Simulation summary

With r²SCAN+rVV10, we obtain for rhombohedral La2SiTe (R-3m) a shear modulus G of 32.9 GPa, a Young's modulus E of 82.8 GPa, a Poisson's ratio of 0.26, a volumetric mass density of 5.55 g/cm³, an incompressibility K of 56.7 GPa and a universal anisotropy index (5G_V/GR + KV/KR − 6) of 1.3.
Calculations on orthorhombic Nb3CAs (Cmcm) with DFT (r2SCAN) yield a shear modulus G of 86.9 GPa, a Young's modulus E of 229 GPa, a Poisson's ratio of 0.32, a volumetric mass density of 8.18 g/cm³, an incompressibility K of 200 GPa and a universal anisotropy index (5G_V/GR + KV/KR − 6) of 1.2.
With DFT (r2SCAN), we obtain for monoclinic Gd4B4O11F2 (C2/c) a shear modulus G of 71.9 GPa, a Young's modulus E of 187 GPa, a Poisson's ratio of 0.30, a volumetric mass density of 6.80 g/cm³, an incompressibility K of 153 GPa and a universal anisotropy index (5G_V/GR + KV/KR − 6) of 0.16.
Calculations on orthorhombic InLa3O6 (Cmc21) with DFT (r2SCAN) yield a shear modulus G of 45.4 GPa, a Young's modulus E of 121 GPa, a Poisson's ratio of 0.33, a volumetric mass density of 6.33 g/cm³, an incompressibility K of 118 GPa and a universal anisotropy index (5G_V/GR + KV/KR − 6) of 0.35.
With r²SCAN+U, we obtain for CaNi2RuO6 (R3) a shear modulus G of 60.5 GPa, a Young's modulus E of 160 GPa, a Poisson's ratio of 0.33, a volumetric mass density of 5.41 g/cm³, an incompressibility K of 151 GPa and a universal anisotropy index (5G_V/GR + KV/KR − 6) of 0.25.
Calculations on orthorhombic Mn2MoB4 (Immm) with DFT (r2SCAN) yield a shear modulus G of 205 GPa, a Young's modulus E of 488 GPa, a Poisson's ratio of 0.19, a volumetric mass density of 6.92 g/cm³, an incompressibility K of 259 GPa and a universal anisotropy index (5G_V/GR + KV/KR − 6) of 0.05.
Calculations on Sc2CoSi3 (Cm) with DFT (r2SCAN) yield a shear modulus G of 67.7 GPa, a Young's modulus E of 171 GPa, a Poisson's ratio of 0.26, a volumetric mass density of 4.23 g/cm³, an incompressibility K of 118 GPa and a universal anisotropy index (5G_V/GR + KV/KR − 6) of 0.40.
With DFT (r2SCAN), we obtain for tetragonal Y5GeSe4 (I4/m) a shear modulus G of 47.3 GPa, a Young's modulus E of 118 GPa, a Poisson's ratio of 0.25, a volumetric mass density of 5.69 g/cm³, an incompressibility K of 79.2 GPa and a universal anisotropy index (5G_V/GR + KV/KR − 6) of 1.2.